Simulation summary

| Formula | Method | Interface energy per unit area [J/m²] |
|---|---|---|
| ScCo2 on α-Ga2O3(0001) | r2SCAN meta-GGA | -3.86 |